Calculated properties

Formula; System; Functional; Remark; E_vac(with adsorbate) − E_vac(without adsorbate) [eV]
dried non-crystalline SiO2 with strained, surface-exposed Si and free OH at an areal density of 1.4 nm⁻²; reacted Zr(NEtMe)4 (split into C9H24N3Zr (on O and Si) and C3H8N (on Si)), adsorbed at an areal density of 0.69/nm²; r²SCAN on r²SCAN+rVV10 geometries; "one small patch, and a learned potential made the glass; the surface is metastable, as it has a lower form; other products may be lower"; -0.57